Calculated properties

According to vdW-DF-cx, Ag4Hg2Sn2Se3STe4 (Cm) (remark: doubtful: it includes the strain energy of another functional's geometry) has an energy of mixing ΔE_mix (reference states: Ag₂HgSnSe₂Te₂ and Ag₂HgSnS₂Te₂, both in space group Fmm2) of -0.785 meV per atom.